Ba₂MgSn₃ (Cm, no. 8) was studied in r2SCAN, where its ε2^inter(0.5 eV) equals 12, its ε2^inter(0.75 eV) equals 9.4, its ε2^inter(1 eV) equals 16, its ε2^inter(1.25 eV) equals 24, its ε2^inter(1.5 eV) equals 18 and its ε2^inter(2 eV) equals 16.

Sc₄GeN₃ (P6₃/mmc, no. 194) was studied in r2SCAN, where its ε2^inter(0.5 eV) equals 29, its ε2^inter(0.75 eV) equals 27, its ε2^inter(1 eV) equals 25, its ε2^inter(1.25 eV) equals 25, its ε2^inter(1.5 eV) equals 18 and its ε2^inter(2 eV) equals 7.0.

Within r2SCAN, LaAgAl4 (C2/m) is found to have an ε2^inter(3 eV) of 16 and an ε2^inter(5 eV) of 5.7.

Sr₆Au₅Sb (Immm, no. 71) was studied in r2SCAN, where its ε2^inter(0.5 eV) equals 55, its ε2^inter(0.75 eV) equals 25, its ε2^inter(1 eV) equals 14, its ε2^inter(1.25 eV) equals 14, its ε2^inter(1.5 eV) equals 14 and its ε2^inter(2 eV) equals 10.

TaVGeC (P-6m2) was studied in r2SCAN, where its ε2^inter(0.5 eV) equals 43, its ε2^inter(0.75 eV) equals 51, its ε2^inter(1 eV) equals 48, its ε2^inter(1.25 eV) equals 45, its ε2^inter(1.5 eV) equals 27 and its ε2^inter(2 eV) equals 17.

HfTiCu₄Al₂ (P4/mmm, no. 123) was studied in r2SCAN, where its ε2^inter(0.5 eV) equals 8.4, its ε2^inter(0.75 eV) equals 10, its ε2^inter(1 eV) equals 15, its ε2^inter(1.25 eV) equals 20, its ε2^inter(1.5 eV) equals 22 and its ε2^inter(2 eV) equals 13.

Mg₂Ni₃Rh (R-3m, no. 166) was studied in r2SCAN, where its ε2^inter(0.5 eV) equals 115, its ε2^inter(0.75 eV) equals 64, its ε2^inter(1 eV) equals 45, its ε2^inter(1.25 eV) equals 30, its ε2^inter(1.5 eV) equals 22 and its ε2^inter(2 eV) equals 19.

Within r2SCAN, AgCu2GeSe4 (I-42m) is found to have an ε2^inter(0.5 eV) of 20, an ε2^inter(0.75 eV) of 9.2, an ε2^inter(1 eV) of 5.1, an ε2^inter(1.25 eV) of 2.7, an ε2^inter(1.5 eV) of 1.2 and an ε2^inter(2 eV) of 4.8.

LaSc2Ga4 (Immm) was studied in r2SCAN, where its ε2^inter(3 eV) equals 13 and its ε2^inter(5 eV) equals 11.

Within r2SCAN+rVV10, Sn₃AsTe₂ (I4/mmm, no. 139) is found to have an ε2^inter(0.5 eV) of 28, an ε2^inter(0.75 eV) of 6.5, an ε2^inter(1 eV) of 4.9, an ε2^inter(1.25 eV) of 32, an ε2^inter(1.5 eV) of 70 and an ε2^inter(2 eV) of 44.

Within r2SCAN, Y₄Ir₃Cu (P4/mmm, no. 123) is found to have an ε2^inter(3 eV) of 9.5 and an ε2^inter(5 eV) of 12.

Within r2SCAN, Y₄Rh₃Ag (P4/mmm, no. 123) is found to have an ε2^inter(3 eV) of 8.8 and an ε2^inter(5 eV) of 8.9.

Within r2SCAN, Sc₃MgIr₈ (P3m1, no. 156) is found to have an ε2^inter(3 eV) of 18 and an ε2^inter(5 eV) of 8.8.

Within r2SCAN, VCoNi₂ (P4/mmm, no. 123) is found to have an ε2^inter(0.5 eV) of 54, an ε2^inter(0.75 eV) of 48, an ε2^inter(1 eV) of 51, an ε2^inter(1.25 eV) of 57, an ε2^inter(1.5 eV) of 48 and an ε2^inter(2 eV) of 42.

CsTe₂O₆ (Fd-3m, no. 227) was studied in r2SCAN, where its ε2^inter(3 eV) equals 0.17 and its ε2^inter(5 eV) equals 1.8.

Within r2SCAN, Zr₂Pt₉Zn (P4/mmm, no. 123) is found to have an ε2^inter(0.5 eV) of 31, an ε2^inter(0.75 eV) of 28, an ε2^inter(1 eV) of 23, an ε2^inter(1.25 eV) of 24, an ε2^inter(1.5 eV) of 27 and an ε2^inter(2 eV) of 38.